Simulation summary

PBE0-D3(BJ) predicts that the gas-phase reaction InH2(NHtBu) → InH + tBuNH2 has an imaginary frequency of the transition state (absolute value) of 1267 cm⁻¹, a length of the In-H bond being cleaved at the first-order saddle point of 1.791 Å, a length of the In-N bond being cleaved at the first-order saddle point of 2.204 Å and a d(N-H) of the forming bond in the transition state of 1.637 Å.
PBE0-D3(BJ) predicts that the gas-phase reaction Y(MeCp)3 + NH3 → Y(MeCp)2(NH2) + MeCpH has an imaginary frequency of the transition state (absolute value) of 726 cm⁻¹, a length of the N-H bond being cleaved at the first-order saddle point of 1.566 Å, a length of the Y-C bond being cleaved at the first-order saddle point of 3.646 Å, a d(C-H) of the forming bond in the transition state of 1.261 Å and a d(Y-N) of the forming bond in the transition state of 2.267 Å.
PBE0-D3(BJ) predicts that the gas-phase reaction BH2(NHtBu) → BH + tBuNH2 has an imaginary frequency of the transition state (absolute value) of 1389 cm⁻¹, a length of the B-H bond being cleaved at the first-order saddle point of 1.503 Å, a length of the B-N bond being cleaved at the first-order saddle point of 1.507 Å and a d(N-H) of the forming bond in the transition state of 1.165 Å.
PBE0-D3(BJ) predicts that the gas-phase reaction AlH(CH3)F → AlF + CH4 has an imaginary frequency of the transition state (magnitude) of 819 cm⁻¹, a transition-state Al–C bond length for the bond being broken of 2.183 Å, a transition-state Al–H bond length for the bond being broken of 1.613 Å and a C–H distance in the transition state, forming bond of 1.876 Å.
PBE0-D3(BJ) predicts that the gas-phase reaction Rh(Me-amd)(CO)2 + H2 → RhH(CO)2 + HMe-amd (Me-amd: N,N'-dimethylacetamidinato) has an imaginary frequency of the transition state (absolute value) of 141 cm⁻¹, a transition-state H-H bond length (bond being broken) of 0.813 Å, a length of the Rh-N bond being cleaved at the first-order saddle point of 2.557 Å, a d(N-H) of the forming bond in the transition state of 1.941 Å and a d(Rh-H) of the forming bond in the transition state of 1.891 Å.
PBE0-D3(BJ) predicts that the gas-phase reaction cyclo[C(CH3)(SiCl3)CHCHCHCH] → cyclo[C(CH2)CHCHCHCH] + SiHCl3 has an imaginary frequency of the transition state (magnitude) of 464 cm⁻¹, a transition-state C–H bond length for the bond being broken of 1.672 Å, a transition-state Si–C bond length for the bond being broken of 2.411 Å and a Si–H distance in the transition state, forming bond of 1.538 Å.
PBE0-D3(BJ) gives the gas-phase reaction ZnH(iPr) → ZnH2 + propene an imaginary frequency of the transition state (absolute value) of 889 cm⁻¹, a length of the C-H bond being cleaved at the first-order saddle point of 1.648 Å, a length of the Zn-C bond being cleaved at the first-order saddle point of 2.088 Å and a d(Zn-H) of the forming bond in the transition state of 1.665 Å.
PBE0-D3(BJ) predicts that the gas-phase reaction VI4 + H2O → VI3(OH) + HI has an imaginary frequency of the transition state (absolute value) of 870 cm⁻¹, a length of the O-H bond being cleaved at the first-order saddle point of 1.268 Å, a length of the V-I bond being cleaved at the first-order saddle point of 3.491 Å, a d(I-H) of the forming bond in the transition state of 1.827 Å and a d(V-O) of the forming bond in the transition state of 1.840 Å.
PBE0-D3(BJ) predicts that the gas-phase reaction HfCp(OiPr)3 → HfCp(OH)(OiPr)2 + propene has an imaginary frequency of the transition state (absolute value) of 1851 cm⁻¹, a length of the C-H bond being cleaved at the first-order saddle point of 1.321 Å, a length of the O-C bond being cleaved at the first-order saddle point of 2.002 Å and a d(O-H) of the forming bond in the transition state of 1.329 Å.
PBE0-D3(BJ) predicts that the gas-phase reaction YMe3 + NH3 → YMe2(NH2) + CH4 has an imaginary frequency of the transition state (absolute value) of 1303 cm⁻¹, a length of the N-H bond being cleaved at the first-order saddle point of 1.312 Å, a length of the Y-C bond being cleaved at the first-order saddle point of 2.485 Å, a d(C-H) of the forming bond in the transition state of 1.476 Å and a d(Y-N) of the forming bond in the transition state of 2.278 Å.
PBE0-D3(BJ) gives the gas-phase reaction Ti(vinyl)(OMe)3 → TiH(OMe)3 + C2H2 an imaginary frequency of the transition state (absolute value) of 262 cm⁻¹, a length of the C-H bond being cleaved at the first-order saddle point of 1.915 Å, a length of the Ti-C bond being cleaved at the first-order saddle point of 2.412 Å and a d(Ti-H) of the forming bond in the transition state of 1.726 Å.
PBE0-D3(BJ) gives the gas-phase reaction Al(CH3)3 → Al(CH2)(CH3) + CH4 an imaginary frequency of the transition state (magnitude) of 1344 cm⁻¹, a transition-state C–H bond length for the bond being broken of 1.65 Å, a transition-state Al–C bond length for the bond being broken of 2.191 Å and a C–H distance in the transition state, forming bond of 1.356 Å.